Calculated properties

formula & system & functional & remark & Hirshfeld magnetic moment of Ti [Bohr magnetons] & M_tot [Bohr magnetons] \\
\hline
one Ti atom on freestanding graphene with a single C vacancy surrounded by 3 substitutional N atoms in place of its rim atoms & at its adsorption site & r2SCAN+rVV10 & the spin state depends on the k-mesh & 1.57 & 1.97 \\